Calculated properties

r²SCAN gives GaNa$_3$Te$_4$ in I$\bar{4}$2m, No. 121 a ΔE$_f$ of -0.5 eV per atom.